According to DFT (r2SCAN), In2Ge2O7 in Fd-3m, No. 227 has a shear modulus G of 97 GPa and an elastic modulus of 256 GPa.

According to r²SCAN+rVV10, orthorhombic antiperovskite Sr3SiO has a shear modulus G of 37 GPa and an elastic modulus of 90 GPa.

According to r²SCAN+rVV10, Sr2Bi2O2Se3 in C2/m, No. 12 has a shear modulus G of 25 GPa and an elastic modulus of 63 GPa.

At the DFT (r2SCAN) level, scandium nickel sulfide (Sc2NiS) in Cmcm, No. 63 shows a shear modulus G of 48 GPa and an elastic modulus of 125 GPa.